DFT-r2SCAN predicts that Ta2TcO7 in I-4m2 has an enthalpy of formation of -2.60 eV per atom. r²SCAN+rVV10 gives Sr2Y2CP2 in P4/nmm an enthalpy of formation of -1.11 eV per atom. DFT-r2SCAN predicts that Cu2TaAl in P4/nmm has an enthalpy of formation of -0.14 eV per atom. DFT-r2SCAN predicts that RhNb3O10 in Pm has an enthalpy of formation of -2.27 eV per atom. DFT-r2SCAN gives LaAu2InO4 in P212121 an enthalpy of formation of -1.73 eV per atom. vdW-DF-cx predicts that KSbTeSe in Pbcm has an enthalpy of formation of -0.57 eV per atom. DFT-r2SCAN predicts that LiAgSn2F10·2H2O in P1 has an enthalpy of formation of -2.11 eV per atom. r²SCAN+rVV10 gives NiAuO2(NO3) in Cmme an enthalpy of formation of -0.41 eV per atom.